Simulation summary

According to r2SCAN, a Ga atom (neighbours O at 1.81, 1.83 and 1.85 Å; H at 1.64 Å; nearest metal Zn at 2.74 Å; 1.64 Å from the defect) at an O vacancy holding one H (charge -1; as H on metal; the missing O was bonded to 2 Ga and 1 Zn; nearest metals Ga at 1.8 Å, Ga at 1.9 Å, Zn at 2.4 Å, Zn at 3.1 Å and Zn at 3.3 Å) in amorphous InGaZnO4 of low density (5.24 g/cm³) (remark: such values missed their lab check; a learned potential made the glass; metals trap two of the electrons, and in HSE06 such forms are almost never as stable as charge +1) has a ⁷¹Ga C_Q of -9.1 MHz and an electric-field-gradient (EFG) asymmetry η of 0.32.
According to HSE06 on r2SCAN geometries, a Ga atom (bonded to 4 O at 1.81 to 1.89 Å) (the lower in coupling of 2 such) in a-In–Ga–Zn–O with cation ratio In:Ga:Zn = 1:1:2 (melt-quench model no. 1, without defects) (remark: such values missed their lab check; a learned potential made the glass) has a ⁷¹Ga C_Q of 14.5 MHz.
At the r2SCAN level, a Ga atom (bonded to 4 O; 3.46 Å from the defect) at interstitial H (charge -1; as H on metal; nearest metals Zn at 1.8 Å, In at 1.9 Å, Zn at 2.8 Å, Ga at 3.0 Å and Zn at 3.2 Å) in amorphous In-Ga-Zn oxide (In:Ga:Zn = 1:2:1) (remark: such values missed their lab check; a learned potential made the glass; usually not the lowest form at this charge; includes a lasting rearrangement of the glass; the sign means little, as η is near 1) shows a ⁷¹Ga C_Q of 21.0 MHz and an electric-field-gradient (EFG) asymmetry η of 0.92.
According to r2SCAN, a Ga atom (bonded to 4 O at 1.85 to 1.88 Å) (the higher in coupling of 2 such) in a-In–Ga–Zn–O with cation ratio In:Ga:Zn = 1:3:2 (melt-quench model no. 7, without defects) (remark: such values missed their lab check; a learned potential made the glass) has a ⁷¹Ga C_Q of 15.9 MHz and an electric-field-gradient (EFG) asymmetry η of 0.83.
At the HSE06 on r2SCAN geometries level, a Ga atom (bonded to 4 O; 3.44 Å from the defect) at interstitial H (charge -1; as H on metal; nearest metals In at 1.9 Å, In at 1.9 Å, In at 2.9 Å, Zn at 3.3 Å and Ga at 3.4 Å) in a-In–Ga–Zn–O with cation ratio In:Ga:Zn = 2:1:1 (remark: such values missed their lab check; a learned potential made the glass; usually not the lowest form at this charge) shows a ⁷¹Ga C_Q of 16.7 MHz.
At the LAK on r2SCAN geometries level, a Ga atom (bonded to 4 O; 2.73 Å from the defect) (the higher in coupling of 2 such) at an O vacancy holding two H (charge +2; as one H on metal and a hydroxyl; the missing O was bonded to 1 Ga and 3 Zn; nearest metals Ga at 1.7 Å, Zn at 2.0 Å, Zn at 2.1 Å, Zn at 2.4 Å and Ga at 3.3 Å) in a-In–Ga–Zn–O with cation ratio In:Ga:Zn = 1:3:6 (remark: such values missed their lab check; a learned potential made the glass; includes a lasting rearrangement of the glass) shows a ⁷¹Ga C_Q of 13.1 MHz.
According to r2SCAN, a Ga atom (bonded to 4 O; 3.41 Å from the defect) at an O vacancy (charge 0; the missing O was bonded to 3 Ga; nearest metals Ga at 1.5 Å, Ga at 1.6 Å, Ga at 2.3 Å, In at 3.1 Å and Ga at 3.4 Å) in amorphous InGaO_x (In/Ga = 1/5) (remark: such values missed their lab check; a learned potential made the glass) has a ⁷¹Ga C_Q of 13.2 MHz and an electric-field-gradient (EFG) asymmetry η of 0.73.
At the LAK on r2SCAN geometries level, a Ga atom (bonded to 5 O; 3.07 Å from the defect) at interstitial H (charge -1; as H on metal; nearest metals Ga at 1.5 Å, Ga at 1.9 Å, Ga at 3.1 Å, Ga at 3.6 Å and In at 3.8 Å) in a-In–Ga–Zn–O with cation ratio In:Ga:Zn = 2:3:1 (remark: such values missed their lab check; a learned potential made the glass; usually not the lowest form at this charge; includes a lasting rearrangement of the glass) shows a ⁷¹Ga C_Q of 19.9 MHz.
At the r2SCAN level, a Ga atom (bonded to 4 O at 1.82 to 1.87 Å) (the highest in coupling of 3 such) in Ga2O3 with an amorphous structure (melt-quench model no. 2, without defects) (remark: such values missed their lab check; a learned potential made the glass) shows a ⁷¹Ga C_Q of 18.5 MHz and an electric-field-gradient (EFG) asymmetry η of 0.44.
At the LAK on r2SCAN geometries level, a Ga atom (bonded to 5 O; to 4 O without the defect; 3.84 Å from the defect) at an O vacancy (charge +2; the missing O was bonded to 3 Ga; nearest metals Ga at 1.8 Å, Ga at 2.1 Å, Ga at 2.3 Å, In at 2.8 Å and Ga at 3.3 Å) in a-In–Ga–Zn–O with cation ratio In:Ga:Zn = 1:4:1 (remark: such values missed their lab check; a learned potential made the glass; includes a lasting rearrangement of the glass) shows a ⁷¹Ga C_Q of 19.6 MHz.
At the LAK on r2SCAN geometries level, a Ga atom (bonded to 5 O at 1.83 to 2.07 Å) in amorphous Ga-Zn oxide (Ga:Zn = 5:1) (defect-free, quenched sample 1) (remark: such values missed their lab check; a learned potential made the glass) shows a ⁷¹Ga C_Q of -24.5 MHz.
According to r2SCAN, a Ga atom (bonded to 4 O; to 5 O without the defect; 3.78 Å from the defect) at an O vacancy holding two H (charge 0; as two H on metals; the missing O was bonded to 2 Ga and 1 Zn; nearest metals Ga at 1.8 Å, Zn at 2.0 Å, Zn at 2.5 Å, Zn at 2.6 Å and Zn at 3.5 Å) in amorphous GaZnO_x (Ga/Zn = 1/2) (remark: such values missed their lab check; a learned potential made the glass; includes a lasting rearrangement of the glass) has a ⁷¹Ga C_Q of 13.3 MHz and an electric-field-gradient (EFG) asymmetry η of 0.64.
According to LAK on r2SCAN geometries, a Ga atom (bonded to 5 O; to 4 O without the defect; 3.25 Å from the defect) at an O vacancy holding one H (charge -1; as H on metal; the missing O was bonded to 2 In and 2 Zn; nearest metals In at 1.3 Å, In at 1.7 Å, In at 2.8 Å, Zn at 3.8 Å and Ga at 3.8 Å) in a-In–Ga–Zn–O with cation ratio In:Ga:Zn = 3:1:2 (remark: such values missed their lab check; a learned potential made the glass; metals trap two of the electrons, and in HSE06 such forms are almost never as stable as charge +1) has a ⁷¹Ga C_Q of -15.7 MHz.
According to r2SCAN, a Ga atom (bonded to 4 O and 1 H; to 5 O without the defect; 2.08 Å from the defect) at an O vacancy holding one H (charge +1; as H on metal; the missing O was bonded to 1 In and 3 Ga; nearest metals Ga at 2.1 Å, Ga at 2.1 Å, In at 2.2 Å, Ga at 2.4 Å and Ga at 3.2 Å) in amorphous InGaO_x (In/Ga = 1/2) (remark: such values missed their lab check; a learned potential made the glass) has a ⁷¹Ga C_Q of -16.1 MHz and an electric-field-gradient (EFG) asymmetry η of 0.34.
At the r2SCAN level, a Ga atom (bonded to 4 O; 2.59 Å from the defect) at interstitial H (charge +1; as a hydroxyl; nearest metals Ga at 2.3 Å, Ga at 2.4 Å, Ga at 2.6 Å, Zn at 2.7 Å and In at 2.7 Å) in a-In–Ga–Zn–O with cation ratio In:Ga:Zn = 2:2:1 (remark: such values missed their lab check; a learned potential made the glass) shows a ⁷¹Ga C_Q of -14.9 MHz and an electric-field-gradient (EFG) asymmetry η of 0.63.
According to LAK on r2SCAN geometries, a Ga atom (bonded to 5 O; to 4 O without the defect; 3.87 Å from the defect) at interstitial H (charge -1; as H on metal; nearest metals In at 1.8 Å, In at 1.9 Å, Ga at 2.8 Å, Ga at 3.0 Å and Ga at 3.7 Å) in amorphous In-Ga oxide (In:Ga = 3:1) (remark: such values missed their lab check; a learned potential made the glass; usually not the lowest form at this charge) has a ⁷¹Ga C_Q of -17.7 MHz.